Calculated properties

With r²SCAN+rVV10, we obtain for the etch step HCl(g) → Cl (on 2 La) + H (on 1 OH) (HCl splitting its H-Cl bond, starting over La and O) on hydroxylated hexagonal La2O3(0001), with 10.0 OH per nm² (simulation box with 1.20 nm² in-plane area) (remark: not checked against measurements; other bonds change too; the surface has many forms, and lower ones may exist; the surface is metastable, as it has a lower form) a reaction energy of the same dissociation, from separated reactants to the lowest product found (bonding may differ from the equation) of -2.24 eV.

Calculations on the etch step *HfCl + HCl(g) → *HfCl-Cl + H (on 1 O), where Cl is shared with Hf (HCl splitting its H-Cl bond; once the site has reacted with 1 HCl) on clean (001)-oriented slab of monoclinic HfO2 (periodic surface cell, 1.06 nm² in area) with ωB97M-V//r²SCAN+rVV10 (remark: not checked against measurements; other bonds change too; the surface is metastable, as it has a lower form) yield a ΔE_rxn for the same dissociation from isolated reactants to the lowest-energy product located (not necessarily the bonding shown in the equation) of -1.57 eV.